Computed values

HfNbRu₂O₈ (hafnium niobium ruthenium oxide) (space group C2/m)
functional: PBE
mean distance d_avg of the 6 nearest atoms from the Ru site: 2.020 Å

Sb2RuAlO6 (space group C2/m)
functional: PBEsol
mean distance d_avg of the 6 nearest atoms from the Ru site: 1.975 Å

La₂RuAlO₆ (lanthanum ruthenium aluminum oxide) (space group C2/m)
functional: PBE
mean distance d_avg of the 6 nearest atoms from the Ru site: 2.061 Å

RuNb₃O₈ (ruthenium niobium oxide) (space group Immm)
functional: r2SCAN
remark: doubtful
mean distance d_avg of the 6 nearest atoms from the Ru site: 2.070 Å

TaRuO₄ (tantalum ruthenium oxide) (space group P2₁/c)
functional: PBE
mean distance d_avg of the 6 nearest atoms from the Ru site: 2.059 Å

RuWTi₂O₈ (ruthenium tungsten titanium oxide) (space group Cm)
functional: r2SCAN
mean distance d_avg of the 6 nearest atoms from the Ru site: 2.018 Å

HfTiNbRuN₄ (space group P2/m)
functional: PBEsol
mean distance d_avg of the 6 nearest atoms from the Ru site: 2.210 Å

TiRuWN₃ (titanium ruthenium tungsten nitride) (space group Pm)
functional: r2SCAN
mean distance d_avg of the 6 nearest atoms from the Ru site: 2.311 Å